According to DFT (PBEsol), vanadium dioxide (space group P6_3/mmc, No. 194) has a density of states within about 0.2 eV of the Fermi level of 0.567 states/eV per atom, a spin polarisation near the Fermi level of -62.84 % and a largest spin moment on one atom of 0.511 μB.
According to HSEsol, Ni2In-type MnCoGe (ε_biax = +2.4% in the (10-10) plane) has a lowest optical phonon at the zone centre (negative if imaginary) of -60.55 cm⁻¹.